First-principles data

formula; theory; remark; breaking Mo-C bond distance at the TS [Å]; carbon-oxygen distance in the activated complex (bond being formed) [Å]; magnitude of the imaginary frequency at the transition state in the rigid-slab approximation [cm-1]; q_ads(TS), net Bader charge [e]; ZPE difference between transition state and initial state [eV]
reaction MoH2(EtCp)2* + O* → MoH2(EtCp)* + cyclo[C(CH2CH3)(O)CHCHCHCH]* on Mo(110); rev-vdW-DF2; "the saddle is only one stage's, and another may be higher; the barrier may be too low, as DFT didn't follow the whole path; DFT didn't follow the whole path"; 2.96; 1.51; 86; -2.21; 0.01